{"formula": "FeIr", "sg": "Pm3̄m, no. 221", "xc": "r²SCAN", "net magnetization [μB/atom]": 0.00}
{"formula": "SmZnSn", "sg": "P6₃/mmc, no. 194", "xc": "r²SCAN", "average volume per atom [Å³ per atom]": 24.0}
{"formula": "LaGaTe2", "sg": "Cmcm", "xc": "HSEsol", "average volume per atom [Å³ per atom]": 32.1}
{"formula": "Er3Fe5O12", "sg": "Ia-3d", "xc": "r²SCAN", "remark": "4f levels left out", "calculated band gap [eV]": 1.49}
{"formula": "Sr(VO)₂(PO₄)₂", "sg": "Fdd2, no. 43", "xc": "r2SCAN+U", "remark": "the magnetic order is undecided", "net magnetization [μB/atom]": 0.13}
{"formula": "Ca₃Te₂S", "sg": "C2/c, no. 15", "xc": "r2SCAN+rVV10", "lattice thermal conductivity along the a axis at room temperature from the Boltzmann transport equation with r2SCAN [W m⁻¹ K⁻¹]": 2.26, "b-axis κ_l at room temperature obtained by solving the BTE with the r²SCAN functional [W m⁻¹ K⁻¹]": 2.02, "lattice contribution to the c-axis thermal conductivity at room temperature from Boltzmann transport theory at the r2SCAN level [W m⁻¹ K⁻¹]": 2.41, "mean free path above which phonons carry half of the heat at room temperature (Boltzmann transport, r²SCAN) [nm]": 52.0, "average lattice thermal conductivity κ_L at room temperature without isotope scattering (Boltzmann transport equation, r2SCAN) [W m⁻¹ K⁻¹]": 2.20, "four-phonon contribution to the total scattering rate of heat-carrying phonons at room temperature (BTE, r2SCAN) [%]": 18.7}
{"formula": "Mg4CdSe5", "sg": "P3m1", "case": "(01-11) surface", "xc": "r²SCAN", "remark": "perhaps lowered by a distortion", "γ_surf [J/m^2]": 0.56}
{"formula": "Zr₃TiZn₄", "sg": "P4/mmm, no. 123", "xc": "r²SCAN", "calculated band gap [eV]": 0.00}
{"formula": "Ru₂TaGe", "sg": "I4/mmm, no. 139", "xc": "r²SCAN", "formation energy [eV/atom]": -0.36}
{"formula": "Mo₅Cr₁₁", "sg": "Pm, no. 6", "xc": "r2SCAN+rVV10", "formation energy [eV/atom]": 0.12}
{"formula": "Li₆Sr₅", "sg": "Cmmm, no. 65", "case": "(131) surface plane", "xc": "GGA-PBEsol", "γ_surf [J/m^2]": 0.42}
{"formula": "La₂ZnSb₄", "sg": "P4̄m2, no. 115", "xc": "r²SCAN", "formation energy [eV/atom]": -0.94}